- BiZr2O2 [I4/mmm]: r2SCAN, intrinsic part, bands filled at 300 K r²SCAN intrinsic SHC for a spin current polarized along its flow direction 85 ħ/e S/cm, spin Hall conductivity σSH from the r2SCAN meta-GGA 26 ħ/e S/cm